DFT results

HSE06 on r²SCAN geometries run on amorphous In-Ga-Zn oxide (In:Ga:Zn = 1:3:6), O atom (bonded to 1 In, 1 Ga and 2 Zn; 3.38 Å from the defect) at interstitial H (charge +1; as a hydroxyl; nearest metals Ga at 2.4 Å, In at 2.6 Å, In at 2.6 Å, Zn at 2.7 Å and Zn at 2.9 Å) (remark: such values missed their lab check; a learned potential made the glass; the sign means little, as η is near 1) finished: electric quadrupole coupling constant C_Q of the O-17 nucleus = -3.63 MHz
HSE06-D3(BJ)//r²SCAN+rVV10 with a ωB97M-V cluster correction run on otherwise H-terminated 4H-SiC(0001̄), reaction H(g) + SiH3* → SiH2* + H2(g) (abstraction by a radical) at a surface C atom, a neighbouring C bears H, 0.98 nm² cell (remark: not checked against measurements) finished: pre-reaction adsorption energy (negative = energetically favorable) = -0.02 eV, reaction energy with reactants and products at infinite separation = -0.54 eV, net energy change for adsorption plus surface reaction, starting from separated reactants and excluding product desorption = -0.59 eV, desorption energy of the gas-phase product = 0.05 eV
r2SCAN run on W in Im3̄m, nitrogen interstitial at a coherent twin boundary (CTB) lying on (112) (remark: not checked against measurements; may not be converged with the cell's size) finished: segregation energy for the most stable site in the planar fault, with negative values meaning binding = -1.751 eV
r2SCAN run on a-In-Zn-O (cation ratio In:Zn = 5:1), O atom (bonded to 4 In; 3.99 Å from the defect) at interstitial H (charge -1; as H on metal; nearest metals Zn at 1.6 Å, In at 1.9 Å, In at 2.9 Å, Zn at 3.1 Å and In at 3.5 Å) (remark: not checked against measurements; a learned potential made the glass; usually not the lowest form at this charge; without the cell's charged background, about 0.2 eV higher per unit of positive charge; with the core hole its sign may differ) finished: initial-state O 1s core-level shift (CLS) from the mean O binding energy in the defect-free film = 0.37 eV, initial-state oxygen 1s core-electron binding energy minus that of the same atom without the defect = 0.04 eV
harmonic transition-state theory on optB88-vdW//rev-vdW-DF2 run on reaction TiF* + H* → Ti* + HF* on Si/Ti-terminated C54-TiSi2(131) (axes a < b < c) (remark: the same calculation in rev-vdW-DF2 missed its lab check on barriers; only an estimate, as no saddle converged) finished: log10 of the site-normalized forward rate constant in s⁻¹ at unit coverages, 200 °C = -8.5, log10 of the site-normalized forward rate constant in s⁻¹ at unit coverages, 300 °C = -4.6, log10 of the site-normalized forward rate constant in s⁻¹ at unit coverages, 400 °C = -1.8, log10 of the reverse rate constant in s⁻¹ at 300 °C, per site at unit coverages = 13.1
r2SCAN run on tetragonal P42/nmc Hf₀.₅Zr₀.₅O₂ with Ti substituting 6.25% of the cations, clamped to the polar phase's (111) plane at +2% biaxial strain, in its own lowest orientation, one quasi-random Hf15Zr15Ti2O64 cell (remark: not checked against measurements; the tetragonal cell is distorted, and is tetragonal only on average) finished: mean optical dielectric constant = 4.92
harmonic transition-state theory on RPBE//rev-vdW-DF2 run on reaction Ni(EtCp)* → Ni* + (EtCp)* on Si-terminated NiSi2(111) finished: log10(k1/s⁻¹), forward step, T = 200 °C = 5.9, log10(k1/s⁻¹), forward step, T = 300 °C = 7.2, log10(k1/s⁻¹), forward step, T = 400 °C = 8.0, log10 of the reverse rate constant in s⁻¹ at 300 °C, per site at unit coverages = 8.2
HSE06 ΔSCF run on (111)Si/SiO₂ structure (model no. 2), Si atom (bonded to 1 H at 1.49 Å and 3 Si at 2.35 to 2.36 Å; 1.6 Å into the Si from the interface) in a stack (remark: atoms' shifts narrowly missed their lab check; one small model of the interface; the frozen core made Si's shifts 12% too large in test molecules) finished: core-level shift (CLS) of Si 2p from its mean binding energy at interior sites of the silicon layer = 0.11 eV
B2GP-PLYP-D3(BJ)//ωB97X-D3(BJ) run on gas-phase dissociative ionization e⁻ + SeH(OEt) → Se(OEt) + H⁺ + 2 e⁻ (remark: not checked against measurements) finished: 0 K thermochemical limit for the reaction = 16.44 eV
ωB97M(2)//PBE0-D3(BJ) run on gas-phase reaction Pt(CH2CHCH2)2 → Pt(CH2CHCH2) + CH2CHCH2 (remark: not checked against measurements) finished: ΔrH(298 K) = 420.6 kJ mol⁻¹
r²SCAN on r²SCAN+rVV10 geometries run on clean (010)-oriented NiSi surface (Pnma convention, b shorter than a and c), C atom (in C2H5; bonded to 2 H and C, and to Si of the surface) of reacted AlEt3 (split into C4H10Al (on Ni) and C2H5 (on Si)), coverage 0.89 per nm² (remark: the thin slab distorts; the surface is metastable, as it has a lower form; other products may be lower) finished: initial-state Bader charge of C (no core hole) = -0.61 e, Bader charge on C in the core-hole state, including the charge of the hole = -1.37 e, adsorbate Bader electron gain in the core-hole state (overstates charge transfer) = 0.48
transition-state theory on HSE06-D3(BJ)//r²SCAN+rVV10 run on amorphous Si₃N₄ with 4.3 NH₂ and 4.3 NH per 100 Å² of surface, reaction [C5H7O2]* + Mo(NtBu)2(NMe2)2 → NMe2* + [C5H7O2]Mo(NtBu)2(NMe2) (Mo(NtBu)2(NMe2)2 = bis(tert-butylimido)bis(dimethylamido)molybdenum) at a full inhibitor layer of acetylacetone (enol) (bound by Hacac + NH2* → C5H7O2* + NH3; 3.4 per nm²), 1.16 nm² cell, gas at 10 Pa (remark: not checked against measurements; crowded by its periodic images; from a constrained structure, not a true saddle; its edge-sharing tetrahedra may be unusually reactive; one patch of a glass that a learned potential made; the final products' energy is unknown; the slab has a lower form; with estimated vibrations) finished: lg(r_net / s⁻¹) per site, competing pathways excluded, T = 150 °C = -66.0, lg(r_net / s⁻¹) per site, competing pathways excluded, T = 250 °C = -54.4, lg(r_net / s⁻¹) per site, competing pathways excluded, T = 350 °C = -46.4
r²SCAN+SOC + Boltzmann transport with a constant mean free path run on YZnGe (yttrium zinc germanide) in P6₃/mmc, r2SCAN structure (remark: the same calculation in r2SCAN missed its lab check; the mean Hall coefficient's sign depends on the scattering that is assumed) finished: ordinary Hall coefficient for B ∥ a and ωcτ ≪ 1 at 295 K (RH < 0 for electrons) = -7.01 ×10⁻¹⁰ m³/C, ordinary part of the weak-field Hall coefficient at 295 K for H//c (RH < 0 if electron-like) = -4.04 ×10⁻¹⁰ m³/C, direction-averaged ordinary low-field Hall coefficient RH at 295 K (negative for electrons) = -6.02 ×10⁻¹⁰ m³/C
r²SCAN on r²SCAN+rVV10 geometries run on p(2×2) asymmetric-dimer reconstruction of clean Si(100), C atom (bonded to 3 H and C; C-C 1.51 Å) of intact adsorbed GaEt3, coverage 0.85 per nm² (remark: at best metastable, as a reacted form is lower) finished: initial-state Bader charge of C (no core hole) = 0.03 e, Bader charge on C in the core-hole state, including the charge of the hole = -1.07 e, adsorbate Bader electron gain in the core-hole state (overstates charge transfer) = 0.23
r²SCAN+rVV10 run on vacancy-compensated Y-doped ZrO₂ (monoclinic, P21/c) with 6.25% Y on cation sites and 1.56% vacancies on O sites, clamped to the polar phase's (001) plane at +3% biaxial strain, in its own lowest orientation, one quasi-random Zr30Y2O63 cell (remark: not checked against measurements) finished: εr^S (static, mean) = 19.7, clamped out-of-plane static permittivity, with the long and twofold axes both in the film plane = 21.4, mean optical dielectric constant = 4.76, lowest principal static κ at fixed strain = 17.1, intermediate principal value of the clamped static dielectric tensor = 20.6, highest principal component of the static clamped-strain permittivity = 21.5
LAK on r²SCAN geometries run on amorphous phase of In-Ga-Zn-O with 4:1:1 cation stoichiometry, In atom (bonded to 5 O; to 6 O without the defect; 3.97 Å from the defect) (the higher in coupling of 2 such) at an O vacancy (charge +2; the missing O was bonded to 2 In and 2 Ga; nearest metals Ga at 2.2 Å, In at 2.3 Å, In at 2.5 Å, Ga at 2.8 Å and Zn at 3.3 Å) (remark: such values missed their lab check, which had only other elements; a learned potential made the glass; includes a lasting rearrangement of the glass) finished: C_Q(¹¹⁵In) = 204 MHz
LDA run on t-HfO₂:Ba (P42/nmc) with 3.12% Ba on the cation sublattice and 1.56% charge-compensating V_O on the O sublattice, clamped to the polar phase's (111) plane at -2% biaxial strain, in its own lowest orientation, one quasi-random Hf31BaO63 cell (remark: the same calculation in r2SCAN+rVV10 missed its lab check; the tetragonal cell is distorted, and is tetragonal only on average) finished: εr^S (static, mean) = 26.6, out-of-plane static dielectric constant (constant strain, fourfold axis ~55° from the surface normal) = 27.9, lowest principal static κ at fixed strain = 20.5, intermediate principal value of the clamped static dielectric tensor = 27.8, highest principal component of the static clamped-strain permittivity = 31.6
r²SCAN+rVV10 run on (001)-(2×1) surface of Si with a Ge surface layer one atom thick, clean away from the reaction site, reaction Si2H5* → SiH2* + SiH3* (decomposition of an adsorbed fragment; the group's SiH3 moves to a surface Ge atom that is three or more bonds from its site, and its Si atom bonds to a surface Ge atom that is two bonds from its site) at the two atoms of one dimer (Ge-Si2H5 and Ge-H), 2.36 nm² cell finished: zero-point energy difference between transition state and initial state = -0.06 eV
r2SCAN run on amorphous form of Ga₂O₃, O atom (bonded to 3 Ga; 3.83 Å from the defect) at interstitial H (charge -1; as a hydroxyl; nearest metals Ga at 2.5 Å, Ga at 2.6 Å, Ga at 2.6 Å, Ga at 2.7 Å and Ga at 3.0 Å) (remark: not checked against measurements; a learned potential made the glass; metals trap two of the electrons, and in HSE06 such forms are almost never as stable as charge +1; without the cell's charged background, about 0.2 eV higher per unit of positive charge; with the core hole its sign may differ) finished: initial-state O 1s core-level shift (CLS) from the mean O binding energy in the defect-free film = 0.22 eV, initial-state oxygen 1s core-electron binding energy minus that of the same atom without the defect = -0.01 eV
r²SCAN+rVV10 on rev-vdW-DF2 geometries run on α-quartz SiO2(0001) with 9.7 geminal silanols per nm², ordered monolayer of the silanetriol C12H12O3Si (O-H* + R-Si(OH)3 → O-Si(OH)2R* + H2O, R = biphenyl-4-yl), 3.25 molecules per nm², 2 per cell (remark: this kind of calculation missed its lab check; such changes were mostly too negative; the silanes aren't cross-linked) finished: ΔΦ (vacuum level shift, no band bending) = -1.04 eV
r2SCAN run on alpha-Al2O3 in R-3c, Cd on Al's site, net spin 2 μB at charge +1 and 1 μB at charge 0 finished: ΔQ in the one-dimensional configuration coordinate diagram (+1/0) = 1.15 amu^½ Å, largest atomic displacement between the +1 and 0 charge states = 0.08 Å
a collision-limit estimate on CCSD(T)//PBE0-D3(BJ) run on the gas-phase reaction Ti(NMe2)2 → Ti(NMe2) + NMe2 (remark: not checked against measurements; the program warned about an electronic state) finished: log10 of the upper-bound first-order rate constant (s⁻¹) in the high-pressure limit at 200 °C = -21.3, log10 of the upper-bound first-order rate constant (s⁻¹) in the high-pressure limit at 300 °C = -14.2, log10 of the upper-bound first-order rate constant (s⁻¹) in the high-pressure limit at 400 °C = -9.2
r²SCAN+rVV10 on rev-vdW-DF2 geometries run on bare Mo(110), ordered monolayer of the carboxylic acid C5H10O2 (R-COOH → RCOO* + ½ H2, R = butyl), 3.58 molecules per nm², 1 per cell (remark: not checked against measurements; a carboxylate has bent over, and binds through its carbon too) finished: grafting energy per molecule from the vapour onto the ungrafted surface (favourable when negative) = -2.78 eV
rev-vdW-DF2//r²SCAN+rVV10 run on pristine NiAl(110), reaction Hf(NMe2)4 → C8H23HfN4* + H* (by C-H scission; Hf(NMe2)4 = tetrakis(dimethylamido)hafnium) at a full inhibitor layer of aniline (bound by aniline → C6H6N* + ½ H2; 4.3 per nm²), less one molecule per cell,, 0.92 nm² cell (remark: not checked against measurements; crowded by its periodic images) finished: activation barrier from the adsorbed state = 1.53 eV